{"formula": "Pd2GeSi", "sg": "P21/m", "case": "+2.4% biaxial strain in the (001) plane, other dimensions held", "xc": "PET-OMat-S (machine-learned potential)", "strain energy [meV/atom]": 15.97, "mean in-plane stress σ∥ (positive = tensile) [GPa]": 6.201}
{"formula": "PtNiGeSi", "sg": "Pmn2_1, orthorhombic", "case": "+2.25% biaxial strain in the (100) plane", "xc": "GGA-PBE", "remark": "doubtful: it includes the strain energy of another functional's geometry", "strain energy [meV/atom]": -1.041}